Calculated properties

| formula | symmetry | case | method | result |
|---|---|---|---|---|
| SrCl2·2H2O | C2/c | - | r2SCAN+rVV10 | calculated least direct gap 5.89 eV |
| AlB2-type YSi2 | - | - | r²SCAN | highest phonon frequency 436 cm-1 |
| BiCd2SbO6 | R3 | - | r²SCAN | rms displacement along one axis at 0 K (Bi) 0.031 Å; rms displacement along one axis at 0 K (Cd) 0.039 Å; rms displacement along one axis at 0 K (Sb) 0.030 Å; rms displacement along one axis at 0 K (O) 0.059 Å |
| Y6RhO12 | R-3 | T = 300 K | r²SCAN | frequency below which heat is carried (50%) 61 cm-1; frequency below which heat is carried (90%) 158 cm-1 |